DFT results

HfTi3O8 [C2/m], -1.5% uniaxial strain along [001]; DFT (PBE) (remark: doubtful); mean electron effective mass: 0.95 m_e
FeCo<sub>3</sub> [P-6m2]; DFT (PBE); lattice constant a: 2.497 Å; lattice constant c: 8.222 Å; density: 8.704 g/cm³; mean distance to the nearest neighbour: 2.479 Å